Simulation summary

3C-SiC [#216], N at the C position paired with a Si-site vacancy, 3C polytype, defect charge -1, C_3v-symmetric configuration by RPBE at r2SCAN's lattice → mean N–Si distance (defect N to 3 Si neighbours) 1.778 Å